Simulation summary

Crystal & Symmetry & System & Method & Remark & Result & lab value \\
\hline
LuSi2TaO8 & I-4m2 & on the lattice of LaSi2TaO8 & hybrid DFT (HSE06) & - & calculated bandgap 4.69 eV & - \\
gamma-Si3N4 & Fd-3m & +3% biaxial strain in the (111) plane & sX-LDA & - & calculated minimum vertical band gap 3.746 eV; strain energy per atom 38.92 meV per atom; avg. in-plane stress (+ = tension) 25.14 GPa & unstrained Si3N4 (γ, spinel, Fd-3m): band gap 5.05 eV \\
LaNiIn₃ intermetallic & I4̄m2, tetragonal & - & hybrid DFT (HSE06) & - & volume 23.8 Å^3/atom & - \\
BaAg₂Sn₃ intermetallic & P6/mmm, hexagonal & - & MS-PBEl & - & E_form -0.35 eV per atom & - \\
In2Al2SbAs3 & P-4m2 & -0.75% uniaxial strain along [001] & DFT (LDA) & - & volume 26.1 Å^3/atom & - \\
lead cadmium sulfide Pb₂CdS₃ & Immm, orthorhombic & - & hybrid DFT (HSE06) & doubtful: it includes the strain energy of another functional's geometry & E_form -0.58 eV per atom & - \\
barium silver gold oxide Ba₂AgAuO₄ & C2/m, monoclinic & - & DFT (r2SCAN) & - & highest Gamma-point phonon wavenumber of the calculated cell 549.7 1/cm & - \\
Fe3 Ga1 In2 Ir3 Ti3 & Imm2, orthorhombic & - & r2SCAN+rVV10 & - & TiFeIrGa–TiFeIrIn mixing energy (F4̄3m endmembers as reference) 7.892 meV per atom & - \\